DFT results

CaSnBr4 (space group #26) by r2SCAN+rVV10 => heat of formation -1.53 eV per atom
K2CoO3 (space group Cmcm) by r2SCAN+U => heat of formation -1.40 eV per atom
NaInSn2 (space group P212121) by r2SCAN meta-GGA => heat of formation -0.22 eV per atom
Y2Pt3Zn (space group #11) by r2SCAN meta-GGA => heat of formation -1.11 eV per atom
Ag2MgTiS4 (space group #12) by r2SCAN meta-GGA => heat of formation -0.97 eV per atom
CsNaSrI4 (space group #74) by r2SCAN meta-GGA => heat of formation -1.71 eV per atom
MgVO(PO4) (space group C2/c) by r2SCAN meta-GGA => heat of formation -2.72 eV per atom
CaCoGaSi (space group Cmcm) by r2SCAN meta-GGA => heat of formation -0.50 eV per atom
Tm3O3(BO3) (space group #11) by DFT (PBE) => heat of formation -3.35 eV per atom
FeO(SO4) (space group C2/c) by r2SCAN meta-GGA => heat of formation -1.33 eV per atom
LaBeZnH7 (space group #8) by r2SCANh => heat of formation -0.29 eV per atom
Cs2ThI3Cl3 (space group R3) by r2SCAN meta-GGA => heat of formation -2.06 eV per atom